Computed values

Task: estimate the BEEF-vdW result for the In_Al defect (next to 2 P and 2 Sb) in Ga6Al2P7Sb in P1, no. 1 (1 in 4) (remark: doubtful: it includes the strain energy of another functional's geometry).
Answer: substitution energy 0.96 eV

Q: What does HSE06 give for the Ir_Pt defect (11-fold site) in Pt2Si in P31m, no. 157 (1 in 18)?
A: The substitution energy is 0.74 eV.

Q: What does optB86b-vdW give for Cd substituting for Mg (6-fold site) in Mg2Mo3O8 in P63mc (1 in 4) (remark: doubtful: it includes the strain energy of another functional's geometry)?
A: The substitution energy is 3.67 eV.

Task: estimate the r2SCAN result for the W_Si defect in CsCl-type RuSi in Pm-3m, no. 221 (1 in 16).
Answer: substitution energy 3.01 eV

Task: estimate the HSE06 result for Sc substituting for Ti in 1T-TiSe2 in P-3m1 (1 in 9) (remark: doubtful: it includes the strain energy of another functional's geometry).
Answer: substitution energy -0.57 eV

Task: estimate the PET-OMAD-S (machine-learned potential) result for the Al_Si defect (site 4 of 9) in Sn2GeSi9 in Pmm2, no. 25 (1 in 36).
Answer: substitution energy 0.42 eV

Task: estimate the r2SCAN result for the La_Sr defect in LiSr3IrO6 in R-3c, no. 167 (1 in 12) (remark: doubtful).
Answer: substitution energy -2.29 eV

Task: estimate the HSE06 result for the Ni_Ru defect in Ca2RuIr3Si4 in P-4m2, no. 115 (1 in 4).
Answer: substitution energy 0.62 eV

Task: estimate the r2SCAN result for the Na_Hg defect in CuHg2GaSe4 in I-42m, no. 121 (1 in 8).
Answer: substitution energy -1.12 eV

Task: estimate the r2SCAN result for Au substituting for Zn in Zr3RuZn2 in P-3m1 (1 in 12).
Answer: substitution energy -0.30 eV

Q: What does PBEsol give for the Sb_Te defect (site 4 of 5) in Hg5ZnSeTe5 in P1, no. 1 (1 in 15)?
A: The substitution energy is 0.93 eV.

Task: estimate the r2SCAN result for the N_C defect (next to 1 Al and 3 W) in WAlC2 in P3m1, no. 156 (1 in 18).
Answer: substitution energy -1.32 eV

Task: estimate the PBEsol result for As substituting for S (site 2 of 4) in HgZn2S3 in R3 (1 in 24).
Answer: substitution energy 2.11 eV

Q: What does r2SCAN give for Co substituting for Sn in CaSnO3 in R-3 (1 in 8)?
A: The substitution energy is 3.75 eV.

Task: estimate the LDA result for the Zn_In defect (site 1 of 3) in In6GaSb7 in C2/m, no. 12 (1 in 18) (remark: doubtful: it includes the strain energy of another functional's geometry).
Answer: substitution energy 0.46 eV

Task: estimate the HSE06 result for the Mo_In defect in chalcopyrite CuInTe2 (1 in 8).
Answer: substitution energy 2.74 eV

Q: What does HSE06 give for the Si_Al defect in L21 ScPd2Al (1 in 8) (remark: doubtful: it includes the strain energy of another functional's geometry)?
A: The substitution energy is 0.55 eV.

Q: What does optPBE-vdW give for the Ag_Bi defect (next to 6 Cu) in AuCu5Sn4Bi2 in P3m1, no. 156 (1 in 6)?
A: The substitution energy is 0.30 eV.

Q: What does LDA give for Sc substituting for Hg in cinnabar-type HgTe (1 in 12) (remark: doubtful: it includes the strain energy of another functional's geometry)?
A: The substitution energy is -2.06 eV.

Task: estimate the LDA result for the La_Sc defect in delafossite ScCuO2 in R-3m, no. 166 (1 in 13) (remark: doubtful: it includes the strain energy of another functional's geometry).
Answer: substitution energy 1.39 eV

Task: estimate the PET-MAD-S 1.6 (machine-learned potential) result for Ti substituting for Au in L12 AuCu3 in Pm-3m (1 in 8).
Answer: substitution energy 0.00 eV

Q: What does PET-MAD-S 1.6 (machine-learned potential) give for Zn substituting for Au in δ-AuSn in P63/mmc (1 in 16)?
A: The substitution energy is 0.20 eV.

Task: estimate the LDA result for S substituting for B (9-fold site) in Ti3B4 in C2/m (1 in 20) (remark: doubtful: it includes the strain energy of another functional's geometry).
Answer: substitution energy -0.21 eV

Task: estimate the r2SCAN result for the P_Se defect in stannite Ag2CdSnSe4 (1 in 20).
Answer: substitution energy 1.38 eV

Q: What does HSE06 give for Al substituting for In in Ba5InSi2 in Fmmm (1 in 4)?
A: The substitution energy is 0.88 eV.

Task: estimate the r2SCAN result for the Cd_Zn defect (site 1 of 2) in Zn2In2S5 in R3m, no. 160 (1 in 8) (remark: doubtful: it includes the strain energy of another functional's geometry).
Answer: substitution energy 0.37 eV

Q: What does HSE06 give for Ga substituting for B in w-BN in P63mc (1 in 36)?
A: The substitution energy is 4.84 eV.

Q: What does HSE06 give for Nb substituting for Ti in TiMoMn4 in F-43m (1 in 4)?
A: The substitution energy is 0.28 eV.

Task: estimate the PET-OMat-S (machine-learned potential) result for the Al_Ni defect (site 1 of 2) in CoPt3Ni2Si6 in P4mm, no. 99 (1 in 8).
Answer: substitution energy 1.44 eV

Task: estimate the r2SCAN result for the Hg_Tl defect in Y3Tl in R-3m, no. 166 (under +0.75% of biaxial strain in the (111) plane, 1 in 9).
Answer: substitution energy 0.13 eV

Task: estimate the PET-OMat-S (machine-learned potential) result for Cl substituting for Te in BeTe in F-43m (1 in 27).
Answer: substitution energy 0.40 eV

Task: estimate the r2SCAN result for the Hf_Ti defect (site 2 of 3) in TiCu2Al in P4mm, no. 99 (1 in 12).
Answer: substitution energy 0.13 eV